DFT-r2SCAN run on AcAlSi (P-6m2), face: (0 0 1), rich: Ac finished: surface energy of the lowest termination of (001) where Ac is richest = 0.81 J/m², work function of the lowest termination of (001) where Ac is richest = 3.34 eV